[r2SCAN+rVV10] anatase cell of 16 TiO₂ units with 1 Bi and 1 Ta occupying Ti positions, lowest-energy configuration found, zero stress, space group P1 (remark: not checked against measurements): effective coordination number of Bi = 5.8, largest displacement of Bi from its ideal site = 0.09 Å, mean bond length of Ta = 1.979 Å, shortest bond of Ta = 1.946 Å, effective coordination number of Ta = 5.9, largest displacement of Ta from its ideal site = 0.02 Å
[r2SCAN+rVV10] perovskite BaTiO3 with 1 Bi for Ba and 1 Na for Ba in 8 formula units, lowest arrangement found, stress-free, space group Cm (remark: not checked against measurements; functionals give different space groups): effective coordination number of Bi = 5.2, largest displacement of Bi from its ideal site = 0.68 Å, mean bond length of Na = 2.625 Å, shortest bond of Na = 2.500 Å, effective coordination number of Na = 7.6, largest displacement of Na from its ideal site = 0.56 Å
[r2SCAN+rVV10] 8-formula-unit perovskite SrZrO₃ cell containing 2 Bi in place of Sr and 1 vacant Sr site, configuration: lowest-energy found, stress: none, space group: Pm (remark: not checked against measurements): effective coordination number of Bi = 4.9, largest displacement of Bi from its ideal site = 0.49 Å, mean bond length of Zr = 2.095 Å, shortest bond of Zr = 2.023 Å, effective coordination number of Zr = 5.9, largest displacement of Zr from its ideal site = 0.13 Å